Computed values

- CaTi2N3(010) slab [Immm], t_film = 6.2 Å: mBEEF (remark: doubtful: it includes the strain energy of another functional's geometry) specific surface energy 1.2 J m-2
- In3Te(11-20) slab [R-3m], t_film = 8.2 Å: hybrid DFT (HSE06) (remark: doubtful: it includes the strain energy of another functional's geometry) specific surface energy 0.3 J m-2
- NbCuAl2 [P4/mmm], Co_Cu, substituted fraction x = 1/8: DFT (r2SCAN) substitution energy E_sub 0.3 eV
- Au6In3Sb2 [P21/c]: hybrid DFT (HSE06) (remark: doubtful: it includes the strain energy of another functional's geometry) heat of formation -0.1 eV/atom
- Hf2MoPd(110) slab [Fm-3m], t_film = 6.9 Å: DFT (r2SCAN) specific surface energy 2.2 J m-2
- Pd2NiSb6 [P-31m]: MACE-MPA-0 (machine-learned potential) shear modulus (VRH average) 30.41 GPa, Young's modulus E in the Hill approximation 80.63 GPa, stiffness matrix element C11 113.6 GPa, stiffness matrix element C12 54.93 GPa, stiffness matrix element C13 66.57 GPa, stiffness matrix element C33 92.43 GPa
- delafossite PdCoO2 [R-3m], Ca_Pd, substituted fraction x = 1/7: DFT (r2SCAN) lattice parameter a 2.844 Å, lattice parameter c 17.97 Å, average bond length at the dopant site (2 nearest neighbors) 2.145 Å, lattice volume change on a per-atom basis 2.579 %
- Zn2SiO4-V [Imma], Bi_Si, substituted fraction x = 1/4: DFT (PBEsol) (remark: doubtful) total magnetization of the cell 0.108 μ_B, highest spin magnetic moment among all atomic sites 0.026 μ_B
- La4AgPdNi6As8 [I-42m]: DFT (r2SCAN) density ρ 8.006 g/cc, average nearest-neighbor distance 2.584 Å, lattice parameter a 6.107 Å, lattice parameter c 19.15 Å, average bond length from Pd to its 4 closest atoms 2.520 Å, average bond length from Ag to its 4 closest atoms 2.578 Å
- YRhPdZn(110) slab [F-43m], t_film = 6.8 Å: DFT (r2SCAN) (remark: doubtful) N(E) within ~0.2 eV of EF 0.480 states/eV per atom
- BaIrGe(100) slab [P4/nmm], t_film = 8.4 Å: DFT (PBEsol) specific surface energy 0.8 J m-2
- FeCo4Pt [P6/mmm]: MACE-MPA-0 (machine-learned potential) stiffness matrix element C44 32.30 GPa, Poisson's ratio (Hill) 0.361, polycrystalline P-wave velocity 5.169 km s⁻¹, aggregate shear-wave velocity VS 2.409 km s⁻¹, Debye temperature (elastic) 350.4 K
- ZrAg2In [Fm-3m], (110) surface, 7.1 Å film: HISS E_vac − EF 4.5 eV
- WPtAl [I-4m2], V_Al^× (next to 4 Al, 4 Pt and 4 W), 24 atoms per supercell: DFT (r2SCAN) N(E) within ~0.4 eV of EF 0.501 states/eV per atom
- HfSnGe2O8 [Pm], S_O (site 6 of 8), substituted fraction x = 1/32: DFT (r2SCAN) lattice parameter a 4.645 Å, unit-cell parameter b 3.079 Å, lattice parameter c 9.291 Å, average bond length at the dopant site (3 nearest neighbors) 2.268 Å, lattice volume change on a per-atom basis 2.557 %
- Cs2HfCl4Br2 [C2/m]: DFT (PBEsol) (remark: doubtful) directionally averaged hole effective mass (harmonic mean) 2.615 m₀
- Co15PdMn8Ga8 [F-43m]: DFT (PBEsol) spin polarization ratio near the Fermi energy 57.37 %, highest spin magnetic moment among all atomic sites 2.756 μ_B
- BiTe2 [C2/m], freestanding sheet, 3L: HSE06+D3(BJ) (remark: doubtful) effective mass of electrons 0.39 m₀
- ZrCo5NiSi6 [Cmm2]: DFT-LDA (remark: doubtful: the smearing may have much effect on the result) net magnetic moment μ 0.0 μB per atom
- LaNiP [P63/mmc], Pd_Ni, substituted fraction x = 1/12: optB88-vdW (remark: doubtful: it includes the strain energy of another functional's geometry) substitution energy E_sub -0.5 eV
- Hf2TiSe4Te2 [C2/m], sheet, 1 layer: HISS (remark: doubtful) computed direct gap Eg,dir 0.335 eV
- Sc3Cu2Zn [P4/mmm], Al substituting for Zn, 1 in 4: DFT (r2SCAN) N(E) within ~0.4 eV of EF 0.703 states/eV per atom
- Zr3AlCN [P-3m1], Hf_Zr (next to 3 C), substituted fraction x = 1/18: hybrid DFT (HSE06) N(E) within ~0.4 eV of EF 0.307 states/eV per atom
- MgAc2O4(100) slab [I4/mmm], t_film = 9.8 Å: r²SCAN+D4 valence band maximum below the vacuum level 3.8 eV